Crystal, Space group, Method, Result
TaNF, Pmmn, r2SCAN, ρ 9.05 g/cm^3; energy relative to competing phases 176 meV/atom; cohesive energy per atom 6.55 eV/atom; D(E_F) 0.32 per eV per atom
Cs3AuPb4 intermetallic, Pmmn, r2SCAN+rVV10, ρ 6.78 g/cm^3; energy relative to competing phases -19 meV/atom; cohesive energy per atom 2.69 eV/atom
F3 Li1 Mn2 O1, I4mm, r2SCAN+U, ρ 3.97 g/cm^3
ordered Rb0.5Na0.5InO2, P2/m, r2SCAN, ρ 5.82 g/cm^3; energy relative to competing phases 64 meV/atom; cohesive energy per atom 3.99 eV/atom
strontium samarium beryllium oxide (SrSm2BeO5), I4/mcm, r2SCAN, ρ 7.11 g/cm^3; energy relative to competing phases -15 meV/atom
rhenium manganese hydride (ReMn5H3), P31m, PBE, ρ 10.29 g/cm^3; energy relative to competing phases 26 meV/atom; cohesive energy per atom 3.81 eV/atom; D(E_F) 0.71 per eV per atom
Mo2 N5 Si2, P6_3/mmc, r2SCAN, ρ 5.66 g/cm^3; cohesive energy per atom 5.89 eV/atom; D(E_F) 0.12 per eV per atom
Cr3O5, C2/c, PBE+U, ρ 4.79 g/cm^3; D(E_F) 0.13 per eV per atom